* substrate-free ultrathin film of anatase-type TiO2 (parent space group I41/amd, (100) orientation, 8 cation layers), 2 by 1 cell, each surface having taken up 4 NH3 for every 72 Å²: r2SCAN+rVV10 (remark: not checked against measurements) surface stress along the cell's 7.55 Å edge (positive if tensile) 1.18 N/m, surface stress perpendicular to the cell's 7.55 Å edge (positive if tensile) 0.92 N/m, magnitude of the shear surface stress along the cell's 7.55 Å edge 0.00 N/m